crystal	functional	calculated band gap [eV]
Heusler AlCo$_{2}$Ta	OFR2	0.00